Calculated properties

Compound	Theory	Remark	Result
film of cubic RbCl (110) on B2 TlCl (110)	r²SCAN+rVV10	-	work of separation 0.403 J/m²; shortest distance across 3.11 Å; interface dipole -0.717 eV
Ir (111) on a TiO<sub>2</sub> (101) (anatase type) substrate	r²SCAN+rVV10	this method failed a lab check: a work of adhesion's change between two substrates	work of separation 0.950 J/m²; work of adhesion (at most twice the metal's surface energy) 0.947 J/m²; contact angle 132 degrees
film of monoclinic TaAs<sub>2</sub> (10-1) on tetragonal Ba<sub>2</sub>ZrO<sub>4</sub> (110)	r²SCAN+rVV10	this method failed a lab check: work of separation	work of separation 0.729 J/m²
film of hexagonal Ti<sub>2</sub>AlC (0001) on cubic AlAs (110), fit 3	r²SCAN+rVV10	this method failed a lab check: work of separation	work of separation 2.91 J/m²
film of orthorhombic RuB<sub>2</sub> (001) on fcc Cu (111), fit 2	r²SCAN+rVV10	-	work of separation 3.30 J/m²; shortest distance across 2.08 Å; contact potential -1.27 eV
Cmce Bi2TeO6(010) on I-4 ZnAl2Se4(100)	r²SCAN+rVV10	-	work of separation 1.80 J/m²; shortest distance across 1.78 Å; interface dipole -0.00346 eV
film of Cu3Au-type NbIr<sub>3</sub> (110) on tetragonal Pt<sub>2</sub>Si (112)	r²SCAN+rVV10	-	work of separation 4.87 J/m²; shortest distance across 2.36 Å; contact potential -0.662 eV
film of L12 Ni<sub>3</sub>Si (100) on cubic LuRh<sub>2</sub> (100)	r²SCAN+rVV10	-	work of separation 4.11 J/m²; shortest distance across 2.43 Å; contact potential 0.742 eV
film of orthorhombic P (010) on tetragonal CuInSe<sub>2</sub> (101)	r²SCAN+rVV10	-	work of separation 0.356 J/m²; shortest distance across 2.21 Å; interface dipole -0.483 eV
film of face-centered cubic Pt (111) on hexagonal Y<sub>5</sub>Ge<sub>3</sub> (0001)	r²SCAN+rVV10	-	work of separation 4.59 J/m²; shortest distance across 2.48 Å; contact potential 3.39 eV
film of orthorhombic Zn<sub>2</sub>SnO<sub>4</sub> (100) [spinel (110)] on half-Heusler TaRuSb (110)	r²SCAN+rVV10	-	work of separation 2.73 J/m²; shortest distance across 1.86 Å; interface dipole 0.824 eV
film of cubic CoAl<sub>2</sub>O<sub>4</sub> (110) on cubic ZnAl<sub>2</sub>O<sub>4</sub> (110)	r²SCAN+rVV10	-	work of separation 4.89 J/m²; shortest distance across 1.91 Å; interface dipole -0.0325 eV